Within HISS, a Si dangling bond (backed by two Ge and one Si) near the interface of HfO2/SiO2 on Si0.75Ge0.25(001) strained to Si (0.6 Å into the Si0.75Ge0.25 from interface 4, the lower (001) face of Si0.75Ge0.25 against SiO2, total charge 0, reaction: Si-F → bare Si + F in a nearby bond) (remark: one path at one site in one model; not checked against measurements) is found to have a reaction energy, ΔE of 2.02 eV.
a regular Hf-O bond near the interface of HfO₂ on GaN(0001) (1.4 Å into the amorphous HfO2 from interface 1, the Ga face, (0001), of GaN against HfO2, total charge 0, reaction: among the atoms of Hf-O + H2, a step that breaks H-H and forms O-H, Hf-H and Hf-H) was studied in HSE06 (remark: one path at one site in one model; not checked against measurements), where its reaction energy, ΔE equals -0.13 eV.
an O vacancy near the interface of GeO2 on Ge(001) (5.1 Å into the amorphous GeO2 from interface 2, total charge +1, reaction: among the atoms of Ge-H-Ge, a step that breaks Ge-H and forms O-H) was studied in HISS (remark: one path at one site in one model; not checked against measurements), where its reaction energy, ΔE equals 0.41 eV.
Within r²SCAN, regular Al-O bonding site near the all-amorphous interface of Al₂O₃ on SiO₂ (0.6 Å into the amorphous Al2O3 from interface 1, total charge 0, reaction: among the atoms of Al-O + HF, a step that breaks Al-O, Al-O, Al-F and O-H and forms Al-F, Al-F, O-H and O-H) (remark: one path at one site in one model; not checked against measurements) is found to have a reaction energy, ΔE of 0.39 eV.